[rSCAN] NiMoAl10 (P312): density of electronic states g(E) within roughly 0.4 eV on either side of the Fermi level = 0.473 states/eV per atom
[PBEsol] PbRuO4 (P-421m), -3% biaxial strain parallel to (100) (remark: doubtful: the average over energy may be far from the value at the Fermi level itself, and can even change the other way): density of electronic states g(E) within roughly 0.4 eV on either side of the Fermi level = 0.447 states/eV per atom
[PBE] WSi3O8 (Cmmm): density of electronic states g(E) within roughly 0.4 eV on either side of the Fermi level = 0.324 states/eV per atom
[PBEsol] Ag7In5 (Imm2), +1.6% uniaxial strain along [100]: density of electronic states g(E) within roughly 0.4 eV on either side of the Fermi level = 0.262 states/eV per atom, uniaxial stress σ (positive in tension) = 1.075 GPa
[PBE] Ru2AlO4 (Fd-3m): density of electronic states g(E) within roughly 0.4 eV on either side of the Fermi level = 0.509 states/eV per atom, DOS spin polarization near EF = -35.72 %, largest local magnetic moment (spin contribution) = 0.480 Bohr magnetons
[r2SCAN+SOC] Cu6SeS5 (P3m1), under 4.5 GPa pressure: density of electronic states g(E) within roughly 0.4 eV on either side of the Fermi level = 0.306 states/eV per atom
[PBEsol] Sr3TiRuO7 (I4mm), -1.5% biaxial strain parallel to (110): density of electronic states g(E) within roughly 0.4 eV on either side of the Fermi level = 0.280 states/eV per atom, DOS spin polarization near EF = 3.03 %, energy relative to the unstrained structure = 5.470 meV per atom, direction-averaged in-plane stress σip (positive for tension) = -4.614 GPa
[PBE+U] CrRe2MoO12 (P4mm): density of electronic states g(E) within roughly 0.4 eV on either side of the Fermi level = 0.240 states/eV per atom
[PBEsol] HfWTi2O8 (Cmmm), uniaxial [100] strain of -3%: density of electronic states g(E) within roughly 0.4 eV on either side of the Fermi level = 0.496 states/eV per atom, DOS spin polarization near EF = 22.35 %, largest local magnetic moment (spin contribution) = 0.315 Bohr magnetons
[LDA] Hf3TiSe8 (Cmmm) (remark: doubtful): density of electronic states g(E) within roughly 0.4 eV on either side of the Fermi level = 0.493 states/eV per atom
[PBEsol] Co6AsP (C2), -1% biaxial strain in the (010) plane: density of electronic states g(E) within roughly 0.4 eV on either side of the Fermi level = 1.108 states/eV per atom, DOS spin polarization near EF = -48.83 %, largest local magnetic moment (spin contribution) = 1.332 Bohr magnetons, energy relative to the unstrained structure = 1.997 meV per atom, direction-averaged in-plane stress σip (positive for tension) = -3.058 GPa
[r²SCAN] Sn3Si3C2Ge4 (Pmm2), -2% biaxial strain parallel to (100): density of electronic states g(E) within roughly 0.4 eV on either side of the Fermi level = 0.097 states/eV per atom, energy relative to the unstrained structure = 8.488 meV per atom, direction-averaged in-plane stress σip (positive for tension) = -3.124 GPa
[r²SCAN] Hf2Zr3TaN6 (P3m1), -4.5% biaxial strain parallel to (0001): density of electronic states g(E) within roughly 0.4 eV on either side of the Fermi level = 0.309 states/eV per atom, energy relative to the unstrained structure = 99.12 meV per atom, direction-averaged in-plane stress σip (positive for tension) = -32.24 GPa
[PBE] Ba3TaZr2O9 (P4/mmm) (remark: doubtful): density of electronic states g(E) within roughly 0.4 eV on either side of the Fermi level = 0.155 states/eV per atom
[PBEsol] NiO, 2D sheet: density of electronic states g(E) within roughly 0.4 eV on either side of the Fermi level = 0.967 states/eV per atom, DOS spin polarization near EF = -48.86 %, largest local magnetic moment (spin contribution) = 0.836 Bohr magnetons
[RPBE] Nb2WMoO8 (C2/m): density of electronic states g(E) within roughly 0.4 eV on either side of the Fermi level = 0.447 states/eV per atom, DOS spin polarization near EF = -4.48 %, largest local magnetic moment (spin contribution) = 0.797 Bohr magnetons
[PBEsol] LaIr3 (R-3m), at 12 GPa: density of electronic states g(E) within roughly 0.4 eV on either side of the Fermi level = 0.865 states/eV per atom
[PW91] Bi2Se (P-3m1), -1.2% biaxial strain in the (10-10) plane (remark: doubtful): density of electronic states g(E) within roughly 0.4 eV on either side of the Fermi level = 0.444 states/eV per atom
[PW91] SnPbGeSi (Pmm2), -1.5% biaxial strain parallel to (001): density of electronic states g(E) within roughly 0.4 eV on either side of the Fermi level = 0.094 states/eV per atom
[PBE] InCuO (Cmme): density of electronic states g(E) within roughly 0.4 eV on either side of the Fermi level = 0.162 states/eV per atom
[r²SCAN] MoTaSi2 (Pmm2), under 2.5 GPa pressure: density of electronic states g(E) within roughly 0.4 eV on either side of the Fermi level = 0.516 states/eV per atom
[r²SCAN] TaW3S8 (Pmm2), -1% biaxial strain parallel to (010): density of electronic states g(E) within roughly 0.4 eV on either side of the Fermi level = 0.206 states/eV per atom
[LAK] Ru3NiSi8 (R-3m): density of electronic states g(E) within roughly 0.4 eV on either side of the Fermi level = 0.383 states/eV per atom
[SCAN] Bi3TiAl2O9 (P4/mmm) (remark: doubtful): density of electronic states g(E) within roughly 0.4 eV on either side of the Fermi level = 0.179 states/eV per atom
[PBEsol] Ba3HfPb2O9 (P4/mmm) (remark: doubtful): density of electronic states g(E) within roughly 0.4 eV on either side of the Fermi level = 0.053 states/eV per atom
[GFN1-xTB (tight binding)] Si6CGe5 (P3m1), +1.5% biaxial strain parallel to (0001): density of electronic states g(E) within roughly 0.4 eV on either side of the Fermi level = 0.097 states/eV per atom, energy relative to the unstrained structure = 5.402 meV per atom, direction-averaged in-plane stress σip (positive for tension) = 2.698 GPa
[r²SCAN] ordered Ta0.5Nb0.5N (P3m1), under 20 GPa pressure: density of electronic states g(E) within roughly 0.4 eV on either side of the Fermi level = 0.256 states/eV per atom
[LDA] CaMn2P2 (P-3m1), NM calculation: density of electronic states g(E) within roughly 0.4 eV on either side of the Fermi level = 1.127 states/eV per atom
[PBE] Hf3ZrTa2N6 (C2), uniaxial [001] strain of +2.4%: density of electronic states g(E) within roughly 0.4 eV on either side of the Fermi level = 0.347 states/eV per atom, energy relative to the unstrained structure = 6.939 meV per atom, uniaxial stress σ (positive in tension) = 7.835 GPa
[PBEsol] ordered Co2Si0.25Ge0.75 (Imm2), under 8 GPa pressure: density of electronic states g(E) within roughly 0.4 eV on either side of the Fermi level = 1.100 states/eV per atom
[PBE] RuCo5Cu (P-6m2), [0001]–[1-100] shear strain: +2.4%: density of electronic states g(E) within roughly 0.4 eV on either side of the Fermi level = 1.074 states/eV per atom, DOS spin polarization near EF = -37.53 %, largest local magnetic moment (spin contribution) = 1.658 Bohr magnetons, energy relative to the unstrained structure = 1.560 meV per atom, shear stress σs = 1.789 GPa
[BLYP] HfW2TaO8 (P2/m): density of electronic states g(E) within roughly 0.4 eV on either side of the Fermi level = 0.483 states/eV per atom